DFT results

| compound | system | theory | remark | result |
|---|---|---|---|---|
| α-cristobalite SiO2(101) surface with 4.9 single silanol groups/nm² | reaction O-AlMe(OiPr)* + NH2 → O-AlMe(OCMe2)* + NH3 (hydrogen abstraction by a radical; following O-H* + AlMe2(OiPr) → O-AlMe(OiPr)* + CH4; the grafted Al is bonded to one O and one OH of the surface), simulation cell of area 1.63 nm² | HSE06-D3(BJ)//r²SCAN+rVV10 | the saddle may be that of another motion | theoretical gap of the thin slab with its surface states (at the transition state) 2.20 eV |
| a-Si3N4 surface at coverages of 4.3 nm⁻² for NH2 and 4.3 nm⁻² for NH | etch step (*N)2(*NH)SiF + HCl(g) → (*N)(*NH)SiClF + *NH (HCl breaking the Si-N back bond (to *N)), fourfold-coordinated Si, initially 1.61 Å from F and 1.70/1.78/1.82 Å from its N neighbors, 1.78 Å bond dissociates, 1.16 nm² simulation cell | HSE06-D3(BJ)//r²SCAN+rVV10 | one patch of a glass that a learned potential made; one site of one small amorphous model; the surface is metastable, as it has a lower form | theoretical gap of the thin slab with its surface states (before the step) 4.58 eV; highest occupied level of the slab (before the step, relative to vacuum) -5.38 eV; lowest unoccupied level of the slab (before the step, relative to vacuum) -0.80 eV |